1. TiCr₂Te₂Se₂ [No. 8], -1% uniaxial strain parallel to [100]: PBEsol net magnetic moment μ 0.92 Bohr magnetons per atom
2. Al₂Co₄FeCr [No. 166]: LAK net magnetic moment μ 1.04 Bohr magnetons per atom
3. Ir₃Co₃Mo₄ [No. 156]: r²SCAN net magnetic moment μ 0.54 Bohr magnetons per atom
4. CoBa₂PO₆ [No. 225], in the Sr₂CoPO₆ lattice: PBEsol net magnetic moment μ 0.40 Bohr magnetons per atom
5. Ni3PtAg5 [Imm2], spins ferromagnetic: optB86b-vdW net magnetic moment μ 0.12 Bohr magnetons per atom
6. FeO [No. 139]: rMS-RPBEl (remark: not the ground state) net magnetic moment μ 0.00 Bohr magnetons per atom
7. Al₂CoSeO₈ [No. 65]: HSEsol net magnetic moment μ 0.08 Bohr magnetons per atom
8. NbHf₂VO₈ [No. 35]: PBEsol net magnetic moment μ 0.17 Bohr magnetons per atom
9. ErRbS₂ [No. 166], under an applied pressure of 2 GPa: SOGGA net magnetic moment μ 0.75 Bohr magnetons per atom
10. corundum-type V₂O₃: SCAN net magnetic moment μ 0.80 Bohr magnetons per atom
11. Pt₇Cr [No. 139], +3% uniaxial strain parallel to [001]: N12 net magnetic moment μ 0.34 Bohr magnetons per atom
12. NiAgI₄ [No. 5]: GAM net magnetic moment μ 0.00 Bohr magnetons per atom
13. CoCu2O3 [Cmmm]: BLYP (remark: not the ground state) net magnetic moment μ 0.49 Bohr magnetons per atom
14. KNiGaF6 [P312], spins up-up-down: PBEsol net magnetic moment μ 0.07 Bohr magnetons per atom
15. GaMnPt₂ [No. 225]: TPSS net magnetic moment μ 1.04 Bohr magnetons per atom
16. Ni₂FeTa [No. 123]: WC net magnetic moment μ 0.21 Bohr magnetons per atom